Calculated properties

ordered BiSbSe1.5TeS0.5 (space group Cm, #8) by PBE+D3(BJ) => E_f -0.27 eV per atom